DFT results

Within GGA-PBEsol, HfMo2Si3C6 (No. 156) is found to have a volume of 11.9 Å³/atom.
Within r²SCAN+rVV10, alpha-GeSe (No. 62) (at 2 GPa) is found to have a shear modulus (Hill average) of 25.84 GPa, a Young's modulus (Hill average) of 64.09 GPa, an enthalpy relative to the rocksalt structure of -24.95 meV/atom and a Poisson's ratio (Hill average) of 0.240.
Within r²SCAN, TiVGe4 (F222) is found to have a longest distance from Ti to its first shell of neighbours of 2.849 Å.
Within GGA-PBEsol, ZrTaSi3C5 (Cm) is found to have a calculated band gap of 0.00 eV.